Crystal, System, Method, Remark, Result
H interstitial near the interface of a-Al2O3 and the (-201) face of β-phase Ga2O3, "4.7 Å into the amorphous Al2O3 from interface 1, bonded to 1 O at charge +1, bonded to 2 Al at charge -1", HISS, one site in one model; one charge is only metastable; its depth differs with its charge; the same calculation in HSE06 missed its lab check, (+1/0) charge transition level above the VBM of β-Ga2O3 7.52 eV; (+1/-1) charge transition level above the VBM of β-Ga2O3 5.80 eV
C on O's site with added H near the interface of amorphous SiO2 on β-Ga2O3(-201), 3.2 Å into the β-Ga2O3 from interface 1, TASK, one site in one model; a metastable level in HSE06; the passivant doesn't stay bonded at the defect; includes a wider rearrangement of the stack; an unsure charge correction; its depth differs with its charge; the same calculation in HSE06 missed its lab check, (+7/+5) charge transition level above the VBM of β-Ga2O3 2.79 eV; (+5/+4) charge transition level above the VBM of β-Ga2O3 3.63 eV